Relaxed structures from a DFT study of the etch step (*N)SiF3 + HF(g) + HF(g) → *NH + HF(g) + SiF4(g) (HF breaking the last Si-N back bond, with a second HF as the proton's relay; once the site has reacted with 2 HF) on β-Si3N4(0001) with 6.0 F and 6.0 NH per nm²

They can include metastable forms, forms that only their symmetry keeps from distorting, and reference structures, such as a clean host or a free molecule. Many lattices were held, and may come from another functional. Learned potentials proposed many of the starting structures, and made any amorphous part.

A slab (13 F, 31 H, 60 N and 45 Si atoms), relaxed in r2SCAN+rVV10 with the first 60 atoms held:
149
Lattice="13.1581 0 0 -6.5791 11.3953 0 0 0 25" pbc="T T F"
H 10.91 0.98 6
H 6.86 1.36 6
H 1.97 1.46 6
H 4.33 4.77 6
H 0.28 5.16 6
H 8.55 5.26 6
H -2.25 8.57 6
H 6.86 8.96 6
H 1.97 9.06 6
H 4.55 1.87 6.36
H -0.66 2.73 6.36
H 9.27 3 6.36
H -2.03 5.66 6.36
H 5.92 6.52 6.36
H 2.69 6.8 6.36
H 4.55 9.46 6.36
H -0.66 10.32 6.36
H -3.89 10.6 6.36
N 8.77 0 7.2
Si 10.49 0.21 7.2
Si 7.73 1.38 7.2
Si 1.52 2.21 7.2
N -0.2 2.39 7.2
N 4.61 2.43 7.2
N 8.75 2.78 7.2
N 2.19 3.8 7.2
Si 3.91 4.01 7.2
Si 1.15 5.18 7.2
Si 8.1 6.01 7.2
N -1.97 6.22 7.2
N 6.38 6.19 7.2
N 2.17 6.58 7.2
N 8.768 7.6 7.2
Si -2.67 7.81 7.2
Si 7.73 8.98 7.2
Si 1.52 9.8 7.2
N -0.2 9.99 7.2
N 4.61 10.02 7.2
N -4.41 10.38 7.2
N 4.39 0 8.65
N 10.98 1.02 8.65
N 1.97 1.37 8.65
N 6.78 1.41 8.65
Si 5.06 1.59 8.65
Si -1.15 2.42 8.65
Si 9.25 3.59 8.65
N -2.19 3.8 8.65
N 4.41 4.82 8.65
N 0.2 5.2 8.65
N 8.55 5.17 8.65
Si -1.52 5.39 8.65
Si 5.43 6.22 8.65
Si 2.67 7.38 8.65
N 4.39 7.6 8.65
N -2.17 8.62 8.65
N 1.97 8.97 8.65
N 6.78 9 8.65
Si 5.06 9.19 8.65
Si -1.15 10.02 8.65
Si -3.91 11.18 8.65
N 8.771 0.008 10.099
Si 10.487 0.203 10.092
Si 7.74 1.393 10.092
Si 1.501 2.207 10.096
N -0.224 2.398 10.104
N 4.631 2.421 10.103
N 8.759 2.801 10.109
Si 3.913 3.999 10.102
Si 1.161 5.18 10.105
Si 8.089 6.003 10.097
N -1.937 6.215 10.113
N 6.36 6.175 10.103
N 2.173 6.592 10.1
N 8.775 7.587 10.104
Si -2.665 7.796 10.094
Si 7.743 8.975 10.091
Si 1.512 9.817 10.087
N -0.214 9.981 10.102
N 4.625 10.019 10.101
N -4.387 10.367 10.095
N 2.197 3.796 10.156
N 10.953 1.02 11.539
N 2.015 1.334 11.451
N 6.792 1.377 11.535
N 8.565 5.196 11.546
Si 2.675 7.423 11.547
N -2.204 8.619 11.537
N 2.001 9.009 11.526
N 6.803 8.986 11.539
Si 5.073 1.569 11.556
Si -1.166 2.408 11.571
Si 9.248 3.608 11.578
N 4.364 4.832 11.56
N 0.243 5.16 11.575
Si -1.486 5.388 11.584
Si 5.42 6.224 11.568
N 4.392 7.609 11.636
Si 5.085 9.194 11.566
Si -1.15 9.988 11.57
Si -3.894 11.171 11.561
N -2.185 3.806 11.678
N -2.176 11.374 11.671
H 2.128 1.926 12.265
N 4.575 2.468 12.927
N 8.693 2.742 12.948
N 6.436 6.212 12.936
N -1.972 6.297 12.949
N 2.143 6.586 12.929
N -0.137 9.931 12.945
N 4.608 10.085 12.947
Si 10.457 0.215 12.982
Si 7.729 1.351 12.976
N -0.195 2.356 12.994
Si 3.971 4.04 13.023
Si 1.17 5.218 13.027
Si 8.116 6.032 12.984
Si -2.691 7.827 12.983
Si 7.735 8.96 12.988
Si 1.547 9.81 12.98
N -4.457 10.351 12.956
H 0.218 1.437 13.136
N -4.381 7.606 13.137
N 2.186 11.393 13.125
N 2.28 3.954 13.503
H 4.729 1.971 13.798
H -0.773 2.549 13.806
H 9.113 3.038 13.822
H -1.948 5.777 13.818
H 5.975 6.574 13.769
H 2.683 6.836 13.756
H 4.597 9.534 13.802
H -0.609 10.144 13.817
H -3.954 10.586 13.805
F 6.758 1.338 14.246
F 10.911 1.025 14.281
F 4.638 4.755 14.286
F 8.6 5.202 14.259
F 0.169 5.278 14.266
F -2.227 8.673 14.255
F 2.037 9.005 14.26
F 6.784 8.951 14.264
F 2.171 1.417 14.543
Si 1.969 2.959 14.83
F 4.378 7.391 14.977
F 0.626 3.11 15.62
H 4.287 6.765 15.68
F 3.099 3.243 15.937
H 3.85 4.779 16.424
F 4.016 5.622 16.802
